## a-InGaZnO$_4$ cooled at a rate of 3 × 10¹² K/s, O atom (bonded to 1 In and 2 Ga; 2.60 Å from the defect) at interstitial H (charge -1; as H on metal; nearest metals In at 1.8 Å, Ga at 2.1 Å, Ga at 2.6 Å, Ga at 2.8 Å and Ga at 2.8 Å)
LAK on r2SCAN geometries results
remark: such values missed their lab check; a learned potential made the glass; usually not the lowest form at this charge; includes a lasting rearrangement of the glass
NQCC C_Q for ¹⁷O: -3.73 MHz

## non-crystalline In-Ga oxide of metal composition In:Ga = 1:2, O atom (bonded to 1 In and 2 Ga; 3.96 Å from the defect) at an O vacancy holding one H (charge -1; as H on metal; the missing O was bonded to 2 In and 1 Ga; nearest metals Ga at 1.5 Å, In at 2.0 Å, In at 2.4 Å, Ga at 3.0 Å and Ga at 3.4 Å)
HSE06 on r2SCAN geometries results
remark: such values missed their lab check; a learned potential made the glass; metals trap two of the electrons, and in HSE06 such forms are almost never as stable as charge +1
NQCC C_Q for ¹⁷O: -5.50 MHz

## In-Ga-Zn oxide (amorphous, 3:1:2 metal atomic ratio), O atom (bonded to 1 In, 1 Ga and 2 Zn at 1.87 to 2.30 Å), melt-quench model no. 1, without defects
HSE06 on r2SCAN geometries results
remark: such values missed their lab check; a learned potential made the glass; the sign means little, as η is near 1
NQCC C_Q for ¹⁷O: 2.92 MHz

## In-Ga-Zn oxide (amorphous, 2:1:1 metal atomic ratio), O atom (bonded to 3 In and 1 Ga; 3.97 Å from the defect) at interstitial H (charge -1; as a hydroxyl; nearest metals Ga at 2.4 Å, Ga at 2.7 Å, In at 2.7 Å, Ga at 2.8 Å and Ga at 3.1 Å)
HSE06 on r2SCAN geometries results
remark: such values missed their lab check; a learned potential made the glass; the structure isn't a minimum in HSE06; it may ionize in a larger cell; metals trap two of the electrons, and in HSE06 such forms are almost never as stable as charge +1
NQCC C_Q for ¹⁷O: 0.64 MHz